First-principles data

[PET-OMat-S (machine-learned potential)] trigonal F6InMoZn (P312): elastic constant C44 = 7.85 GPa, ν_H = 0.359, longitudinal sound speed in the polycrystalline material = 3.374 km s⁻¹, polycrystalline shear wave velocity = 1.583 km s⁻¹, elastic-constant Debye temperature T_D = 202.5 K
[DFT (LDA)] ScPdNiGa (F-43m), on the lattice of TiPdNiGa: N(E) within ~0.2 eV of E_F = 0.504 states/eV per atom, average v_F = 5.486 10⁵ m/s, largest local magnetic moment (spin contribution) = 0.000 Bohr magnetons